FeV5 [Cmmm] was studied in r²SCAN+rVV10, where its volume equals 12.4 Å³ per atom.
Within PET-OMat-S (machine-learned potential), VNiSi3 [Cmmm] (remark: doubtful: it relaxed to a cell whose proportions differ from the given one's by over 8%) is found to have a volume of 13.9 Å³ per atom.
Within rev-vdW-DF2, GaB2N2As [Fmm2] is found to have a volume of 12.4 Å³ per atom.
In4SeS [R-3m] (at 1 GPa) was studied in SevenNet-0 (machine-learned potential) (remark: doubtful: it relaxed to a cell whose proportions differ from the given one's by over 8%), where its volume equals 26.8 Å³ per atom.